| formula | system | method | remark | result |
|---|---|---|---|---|
| clean tungsten (110) surface | reaction [C6H5N]H* + Ru(EtCp)2 → [C6H5N]Ru(EtCp)* + EtCpH (Ru(EtCp)2 = bis(ethylcyclopentadienyl)ruthenium) at a full inhibitor layer of aniline (bound by aniline → C6H6N* + ½ H2; 2.7 per nm²), 1.48 nm² cell | optB88-vdW//r²SCAN+rVV10 | not checked against measurements | apparent activation energy relative to the separated reactants 2.09 eV; ΔE‡ (from the adsorbed state) 3.27 eV; ΔE_r for forming the adsorbed products from the non-interacting reactants 2.03 eV |
| dimerized (100) face of Si₀.₅Ge₀.₅ (2×1 reconstruction, every dimer atom singly Cl-terminated) | reaction Cl* + Si3H8 → H* + SiH(SiH3)2Cl, 1.22 nm² cell | ωB97M-V//r²SCAN+rVV10 | not checked against measurements; one random arrangement of the alloy | ΔE_r for forming the adsorbed products from the non-interacting reactants -0.70 eV; net reaction energy with reactants and products at infinite separation -0.24 eV; E_des of the gaseous product 0.46 eV |
| clean molybdenum (110) surface | reaction C4H11OSi* → CH3* + C3H8OSi* at a full inhibitor layer of methoxytrimethylsilane (bound by SiMe3(OMe) → SiC4H11O* + ½ H2; 2.6 per nm²), 1.54 nm² cell | r²SCAN+rVV10 | this method missed its lab check on layers' densities and losses; other bonds change too; the products may lie far above their lowest places | ΔE_r (products adsorbed on the surface) 0.06 eV |
| bare WC(0001), ending in W versus amorphous HfO2 with 6.7 OH per nm² | initial uptake of MoO2Cl2 with no inhibitor, precursor at 10 Pa | transition-state theory on r²SCAN+rVV10 (no better than guessing on published processes) | this method missed its lab check on sticking probabilities; first steps on ideal surfaces, not a film's selectivity; one patch of a glass that a learned potential made; this approach missed its lab check on selectivity; uptake on WC(0001) may be too high | log₁₀ of the uptake-rate ratio of WC(0001) to HfO₂ at 250 °C 0.0; log₁₀ of the uptake-rate ratio of WC(0001) to HfO₂ at 400 °C 0.0; log₁₀ of the uptake-rate ratio of WC(0001) to HfO₂ at 550 °C 0.0 |